| Crystal | Space group | Theory | Formation energy [eV/atom] |
|---|---|---|---|
| NbCuGa intermetallic | Amm2 | r2SCAN | -0.27 |
| Pr2Sn2O7 pyrochlore | - | r2SCAN | -2.77 |